* Ag1 In1 Se2 in R-3m, uniaxial ε_[1-100] = +1.5%, ε⊥ = 0: r2SCAN+rVV10 density of states within about 0.2 eV of the Fermi level 0.219 states/eV per atom, mean Fermi velocity 3.544 10⁵ m/s, energy relative to the unstrained cell 1.726 meV/atom, uniaxial stress, positive in tension 1.649 GPa
* VAu in P4/nmm, at 16 GPa: BEEF-vdW density of states within about 0.2 eV of the Fermi level 1.159 states/eV per atom, mean Fermi velocity 2.554 10⁵ m/s, spin polarisation near the Fermi level 5.09 %, largest spin moment on one atom 0.255 μB